DFT results

| Formula | Space group | Theory | Mean atomic volume [Å³/atom] |
|---|---|---|---|
| TiVInC | P63mc | r²SCAN | 14 |